First-principles data

| Crystal | Space group | System | Functional | Remark | Binding energy to the dislocation in charge state 0 (positive = attractive) [eV] |
|---|---|---|---|---|---|
| silicon (Si) | Fd-3m, cubic | Ni substituting for Si at an undissociated 60° dislocation, Burgers vector 1/2⟨110⟩, line along ⟨110⟩, glide plane (111), core structure: glide set, with a 5/7 ring and its core atoms paired along the line, one defect per 15.4 Å of line | r²SCAN | this method missed its lab check | 1.94 |